First-principles data

Compound	Space group	System	lab value	Method	Remark	Result
Sb2OSe2	C2/m	-	-	r²SCAN and r²SCAN+rVV10	-	highest polar longitudinal optical phonon frequency 620 cm-1
cubic FeSe2	-	-	density 7.34 g/cm³ (dzharkenite, pyrite type, from X-ray cell)	r²SCAN	-	E_above_hull 52 meV per atom; atomization energy per atom 3.51 eV per atom; theoretical density 7.39 g/cc
MoP2O8	P21212	-	-	r²SCAN and r²SCAN+rVV10	-	largest electro-optic tensor element rij 1.57 pm/V; largest EO figure of merit n³r 7.71 pm/V; highest n³r normalized by the relative permittivity in the field direction 1.08 pm/V
MoO3	Pnma	electrons	-	HSE06 + spin-orbit coupling	-	Seebeck coefficient S at T = 600 K and doping concentration 1e+18 cm⁻³ -686 μV/K; Seebeck coefficient S at T = 600 K and doping concentration 1e+19 cm⁻³ -488 μV/K; Seebeck coefficient S at T = 600 K and doping concentration 1e+20 cm⁻³ -291 μV/K; Seebeck coefficient S at T = 600 K and doping concentration 1e+21 cm⁻³ -104 μV/K
chalcopyrite ZnGeAs2	-	p-type transport	-	r²SCAN + spin-orbit coupling	The undoped crystal's own electrons and holes change the coefficient by 10 μV/K or more up to 10¹⁹ per cm³ at 900 K, and the second set's often at heavier doping and lower temperature too. Those values hang on the gap, and on giving electrons and holes the same relaxation time. r2SCAN usually makes a gap too narrow. HSE06 gives these bands a gap of 0.96 eV	Seebeck coefficient S at room temperature and doping concentration 1e+18 cm⁻³ 391 μV/K; Seebeck coefficient S at room temperature and doping concentration 1e+19 cm⁻³ 220 μV/K; Seebeck coefficient S at room temperature and doping concentration 1e+20 cm⁻³ 97 μV/K; Seebeck coefficient S at room temperature and doping concentration 1e+21 cm⁻³ 38 μV/K
MgO	Ibam	at 300 K	-	r²SCAN	-	median velocity of phonons carrying heat along the best-conducting direction 4.8 km/s; κ-weighted median phonon lifetime for transport along the most conductive direction 12 ps
ScAlCr2O6	R3	-	-	r²SCAN+U	-	lattice vibrational free energy at 50 K 79 meV per atom; lattice vibrational free energy at 100 K 79 meV per atom; lattice vibrational free energy at 200 K 74 meV per atom; lattice vibrational free energy at 298 K 64 meV per atom; lattice vibrational free energy at 600 K -2 meV per atom; lattice vibrational free energy at 1000 K -144 meV per atom
SrTa4O11	P6322	Sr 3d core level, reference: strontium, in space group 225	-	r²SCAN	-	core-level binding energy referenced to the VBM 130.40 eV; binding energy shift ΔEB -3.80 eV; core-level shift in the initial-state approximation -5.53 eV; screening contribution to the core-level shift 1.73 eV
GaAl2(PO4)3	C2	-	-	r²SCAN	-	E_form -2.68 eV per atom
La3Si2O7Cl3	P21	-	-	r²SCAN	-	centre wavenumber of the strongest Raman band 360 cm-1; strongest Raman peak area as % of total spectral area 8; differential Raman cross section per unit volume of the strongest line 18 ×10⁻⁹ per cm per sr; total Raman efficiency S_tot 240 ×10⁻⁹ per cm per sr; mean ε∞ 3.59
Ba2CaSeO6	Fm-3m	free carriers (electrons)	-	HSE06 + spin-orbit coupling	-	Seebeck coefficient S at T = 900 K and doping concentration 1e+18 cm⁻³ -559 μV/K; Seebeck coefficient S at T = 900 K and doping concentration 1e+19 cm⁻³ -363 μV/K; Seebeck coefficient S at T = 900 K and doping concentration 1e+20 cm⁻³ -182 μV/K; Seebeck coefficient S at T = 900 K and doping concentration 1e+21 cm⁻³ -94 μV/K
Y3Pd5	Cmcm	-	-	r²SCAN	-	a-axis resistivity at room temperature 22 uOhm cm; electrical resistivity along the b axis at room temperature 26 uOhm cm; c-axis resistivity at room temperature 18 uOhm cm
AgMgVO4	I-4	-	-	r²SCAN	-	centre wavenumber of the strongest Raman band 859 cm-1; strongest Raman peak area as % of total spectral area 31; differential Raman cross section per unit volume of the strongest line 510 ×10⁻⁹ per cm per sr; total Raman efficiency S_tot 1600 ×10⁻⁹ per cm per sr; mean ε∞ 3.42
BaPr2MnS5	I4/mcm	T = 300 K	-	r²SCAN	-	third- to second-order force ratio F3/F2 in percent at classical thermal displacements 18; percent of heat-carrying phonon scattering due to four-phonon processes 11; percentage of κ_lat carried by phonon coherences 20
CuScTe2	C2/m	-	-	r²SCAN+rVV10	-	r.m.s. amplitude of vibration of copper parallel to the a axis at 298 K 0.132 Å; r.m.s. amplitude of vibration of copper parallel to the b axis at 298 K 0.123 Å; root mean square atomic displacement (Cu, ∥ c, 298 K) 0.121 Å; r.m.s. amplitude of vibration of scandium parallel to the a axis at 298 K 0.106 Å; r.m.s. amplitude of vibration of scandium parallel to the b axis at 298 K 0.100 Å; root mean square atomic displacement (Sc, ∥ c, 298 K) 0.106 Å
LaCuSe2	P21/c	p-type transport	-	r²SCAN + spin-orbit coupling	-	Seebeck coefficient S at room temperature and doping concentration 1e+18 cm⁻³ 418 μV/K; Seebeck coefficient S at room temperature and doping concentration 1e+19 cm⁻³ 228 μV/K; Seebeck coefficient S at room temperature and doping concentration 1e+20 cm⁻³ 83 μV/K; Seebeck coefficient S at room temperature and doping concentration 1e+21 cm⁻³ 44 μV/K
orthorhombic Cu2CdGeSe4	-	-	-	r²SCAN	-	E_form -0.41 eV per atom
MoS2	P-6m2	-	-	r²SCAN and r²SCAN+rVV10	signs depend on the cell's orientation	electronic contribution to the Pockels coefficient r22 0.00 pm/V
RbFeSe2	C2/c	-	-	r²SCAN+rVV10	-	square root of the per-axis mean-square displacement (MSD) of Rb at 0 K 0.056 Å; square root of the per-axis mean-square displacement (MSD) of Fe at 0 K 0.047 Å; square root of the per-axis mean-square displacement (MSD) of Se at 0 K 0.050 Å
ZnP3O9	Cc	-	-	r²SCAN	-	average self-force constant of Zn 123 N/m; average self-force constant of P 834 N/m; average self-force constant of O 359 N/m
Na2NiF5	C2/c	-	-	r²SCAN+U	without LO-TO splitting	highest-frequency Γ mode without LO–TO splitting 618 cm-1
BaLa2Ta2N6	I4/mmm	-	-	r²SCAN	-	average volume per atom 16.1 Å3/atom
Ti(CO3)2	P21/c	-	-	r²SCAN	-	cV(298 K) 0.785 J/(g K)
LaY3(BO3)4	R32	-	-	r²SCAN	has imaginary modes; without LO-TO splitting	highest-frequency Γ mode without LO–TO splitting 1276 cm-1